Simulation summary

Calculations on Tl2PrScTe4 in P2/m with r2SCAN+rVV10 yield a hole eff. mass (2° from ab-plane normal) of 0.15 mₑ and a m_h* perpendicular to that direction of 0.25 mₑ. Calculations on LaUBe26 in F432 with DFT (r2SCAN) yield a 5f orbital population per U atom (occupied states) of 2.8 and a uranium 5f band centre (filled states only, Fermi level at zero) of -0.49 eV. With r2SCAN+SOC, we obtain for CsYIn2Cl6 in R3 a spin-orbit-induced spin splitting in the valence band of 0.00 meV and a conduction band spin-splitting energy of 63 meV. Calculations on Ag2PdO2 in C2/m with r2SCAN shifted to the HSE06 gap yield a calculated blueshift of the absorption onset from the bandgap of 0.37 eV, an optical absorption edge at 10 μm⁻¹ (direct transitions only) of 2.20 eV, a 589 nm absorption coefficient due to k-conserving transitions of 6.9 per μm and an ideal solar cell efficiency η (thickness L = 0.5 μm, direct absorption) of 18.6 %. With r2SCAN+U, we obtain for Rb3LiPu2O9 in P-3m1 a cell volume per atom of 15.4 A^3/atom. With hybrid DFT (HSE06), we obtain for K3Pr2HoSe6 in C2/m (remark: 4f levels left out) a calculated smallest direct gap of 3.09 eV. Calculations on ZnNiF4 in Cmmm with GW (G₀W₀@r2SCAN) yield a calculated smallest direct gap of 6.97 eV, a calculated E_g (with SOC) of 6.91 eV, a renormalisation factor Z at the valence-band maximum of 0.73 and a quasiparticle renormalization factor Z at the CBM of 0.82. With r2SCAN+rVV10, we obtain for (C4H6O2N2)(C4H4O4) in P-1 a conduction-band density-of-states effective mass of 2.3 mₑ, a N_c at 300 K of 9e+19 cm⁻³, an energy separation to the next conduction band of 2.44 eV, an effective mass of holes of 3.2 mₑ, a density-of-states mass m_d* for holes of 7.4 mₑ and an effective DOS N_v (T = 300 K) of 5.1e+20 cm⁻³. Calculations on MgPt2Zn2 in C2/m with DFT (r2SCAN) yield an electronic density of states N(E_F) with SO coupling of 0.33 per eV per atom and a cohesive energy E_c including the spin-orbit interaction of 3.57 eV atom⁻¹. With DFT (r2SCAN), we obtain for Cu4AgAu5 in P4/mmm an EFG V_zz (Ag) of -2.16 ×10²¹ V/m² and a silver electric field gradient (EFG) asymmetry parameter of 0.00. Calculations on Cr2MnZn in P4mm with DFT (r2SCAN) yield a volume-normalized absorption cross section of a small nanosphere in water (400–700 nm) of 8.9 μm²/μm³ and a volume-normalized absorption cross section of a small nanosphere in water (700–1350 nm) of 4.6 μm²/μm³. Calculations on Cs2TiSe2S in P-1 with r2SCAN+rVV10 shifted to the HSE06 gap yield a calculated blueshift of the absorption onset from the bandgap of 0.10 eV, an optical absorption edge at 10 μm⁻¹ (direct transitions only) of 3.23 eV, a 589 nm absorption coefficient due to k-conserving transitions of 0.00 per μm and an ideal solar cell efficiency η (thickness L = 0.5 μm, direct absorption) of 13.5 %. Calculations on CrC3N3H6S6 in R-3 with r2SCAN+rVV10 yield an electron effective mass of 2.20 mₑ. Calculations on YSc7 in Fm-3m with DFT (r2SCAN) yield a maximum local spin magnetic moment μ_spin within a sphere of 0.58 μ_B. Calculations on Ti3W in Cmcm with DFT (r2SCAN) yield a bare conduction-electron plasma energy E_p of 3.59 eV, a lowest principal unscreened plasma frequency of 3.53 eV, a lowest volume plasmon energy E_p of 19.48 eV, a plasmonic quality factor −ε_1/ε_2 at 633 nm of 0.16, a solar absorptance at zero transmittance of 38 % and a visible light transmittance of a 10 nm film of 29 %. Calculations on Ca6CuZn5 in Cmmm with DFT (r2SCAN) yield a volume-normalized absorption cross section of a small nanosphere in water (400–700 nm) of 35 μm²/μm³ and a volume-normalized absorption cross section of a small nanosphere in water (700–1350 nm) of 4.9 μm²/μm³. Calculations on Co2HfIn in Fm-3m with DFT (r2SCAN) yield a Bader partial charge averaged over Co sites of -0.72 e, a Bader partial charge averaged over Hf sites of 1.43 e and a Bader partial charge averaged over In sites of 0.00 e. With hybrid DFT (HSE06), we obtain for GaPaS4 in I41/amd a calculated smallest direct gap of 1.85 eV, a calculated E_g (with SOC) of 1.79 eV and a calculated smallest direct gap including spin–orbit coupling (SOC) of 1.79 eV. Calculations on Ti9O2N4 in P-3c1 with hybrid DFT (HSE06) yield a calculated energy band gap of 0.00 eV. With r2SCAN+rVV10, we obtain for K2NaTlP2 in Ibam a 3p orbital population per K atom (occupied states) of 6.0, a centre of gravity of the occupied K 3p states with respect to the top of the valence band of -14.54 eV, a 6s orbital population per Tl atom (occupied states) of 1.2, a centre of gravity of the occupied Tl 6s states with respect to the top of the valence band of -6.41 eV, a 6p orbital population per Tl atom (occupied states) of 1.8 and a 3p orbital population per P atom (occupied states) of 4.3. With r2SCAN+rVV10, we obtain for Cs2NpSe3 in C2/m a 5p orbital population per Cs atom (occupied states) of 6.0, a centre of gravity of the occupied Cs 5p states with respect to the top of the valence band of -8.16 eV, a 6d orbital population per Np atom (occupied states) of 2.2, a 5f orbital population per Np atom (occupied states) of 3.9, a centre of gravity of the occupied Np 5f states with respect to the top of the valence band of -0.75 eV and a 4p orbital population per Se atom (occupied states) of 4.8. With DFT (r2SCAN), we obtain for Ac3O4At in P4/mmm a 6p orbital population per At atom (occupied states) of 5.2 and a centre of gravity of the occupied At 6p states with respect to the top of the valence band of -1.85 eV. Calculations on PrCo3P2 in Pmmn with DFT (r2SCAN) yield a DOS at E_F of 0.49 per eV per atom. With DFT (r2SCAN), we obtain for Pt3Cu3In2 in Pmmm a 5p orbital population per In atom (occupied states) of 2.3 and an indium 5p band centre (filled states only, Fermi level at zero) of -4.57 eV. Calculations on V2IrC in R3m with DFT (r2SCAN) yield a 3d orbital population per V atom (occupied states) of 3.9, a vanadium 3d band centre (filled states only, Fermi level at zero) of -2.82 eV, a 5d orbital population per Ir atom (occupied states) of 7.8, an iridium 5d band centre (filled states only, Fermi level at zero) of -3.39 eV, a 2p orbital population per C atom (occupied states) of 3.3 and a carbon 2p band centre (filled states only, Fermi level at zero) of -4.74 eV. With r2SCAN+rVV10, we obtain for Na3AuTe2 in R-3c a cell volume per atom of 30.4 A^3/atom. With DFT (r2SCAN), we obtain for Sc6Ge2SbTe3 in C2/m a Bader partial charge averaged over Sc sites of 1.60 e, a Bader partial charge averaged over Ge sites of -1.97 e, a Bader partial charge averaged over Sb sites of -1.64 e and a Bader partial charge averaged over Te sites of -1.33 e. Calculations on Pt7Cu2 in P-31m with DFT (r2SCAN) yield an ε_2^inter(0.5 eV) of 165, an ε_2^inter(0.75 eV) of 69, an ε_2^inter(1 eV) of 45, an ε_2^inter(1.25 eV) of 34, an ε_2^inter(1.5 eV) of 28 and an ε_2^inter(2 eV) of 20. Calculations on Cu6NbO8 in I422 with DFT (r2SCAN) yield a cell volume per atom of 12.7 A^3/atom. Calculations on Rb3Ac3PuS8 in R-3m with r2SCAN+rVV10 yield an E_form of -2.08 eV atom⁻¹. With r2SCAN+rVV10, we obtain for Cs2YNpS4 in P2/m an E_form of -2.05 eV atom⁻¹. With DFT (r2SCAN), we obtain for La4Pt2Au in I41/amd a nearest-neighbour bond length d(La–Pt) of 2.87 angstrom and a nearest-neighbour bond length d(La–Au) of 3.05 angstrom.